Computed values

At the ωB97M-V//r²SCAN+rVV10 level, the etch reaction YF3(s) + 2 CH4(g) → YF(CH3)2(g) + 2 HF(g) of YF3 (bulk) (space group Pnma) (remark: only r2SCAN+rVV10 has a lab check's verdict) shows an overall ΔE per removed atom of 10.24 eV. At the HSE06-D3(BJ)//r²SCAN+rVV10 level, the reaction Ni* + 2 Cl* + 2 CO(g) → NiCl2(CO)2(g) at the added Ni atom (originally bonded to 4 Cl) on NiCl2(10-14) with one added NiCl2 unit (1.44 nm² cell) (remark: not checked against measurements) shows an overall ΔE per removed atom of 0.03 eV.